We ran HSE06 on r2SCAN geometries on an In atom (bonded to 6 O; 2.66 Å from the defect) at interstitial H (charge -1; as H on metal; nearest metals Zn at 1.6 Å, Zn at 2.0 Å, In at 2.7 Å, Ga at 2.8 Å and Zn at 3.1 Å) in amorphous phase of InGaZnO4 (270 K/ps quench) (remark: such values missed their lab check, which had only other elements; a learned potential made the glass; usually not the lowest form at this charge; includes a lasting rearrangement of the glass) and found that its quadrupole coupling C_Q of ¹¹⁵In is -269 MHz.
We ran r2SCAN on scandium at the Σ7 (21-30)[0001] symmetric tilt grain boundary in hcp ruthenium (on a Ru site at a distance of 0.8 Å from the grain boundary plane, 1 solute atom per 0.61 nm² of boundary) (remark: this method missed its lab check) and found that its segregation energy from a substitutional site in bulk Ru (negative if bound) is -0.74 eV.
When the gas-phase ligand exchange Al(CH3)2Cl + SiH3N(CH3)2 → Al(N(CH3)2)(CH3)Cl + SiH3CH3 is calculated with PW6B95-D3(BJ)//ωB97X-D3(BJ) (remark: not checked against measurements), the activation enthalpy at 298 K (from separated reactants, singlet path) is -1.2 kJ/mol.
We ran rev-vdW-DF2 on atomic Al on the Al-terminated Al3Ti(110) surface (slab area 1.4 × 10⁻¹⁴ cm² per cell) (remark: not checked against measurements) and found that its mean formation energy per adsorbate (0.7 per nm², against Al(s)) is 0.03 eV, its mean formation energy per adsorbate (2.1 per nm², against Al(s)) is 0.00 eV, its mean formation energy per adsorbate (4.3 per nm², against Al(s)) is -0.03 eV, its mean formation energy per adsorbate (6.4 per nm², against Al(s)) is -0.02 eV and its mean formation energy per adsorbate (17.1 per nm², against Al(s)) is -0.02 eV.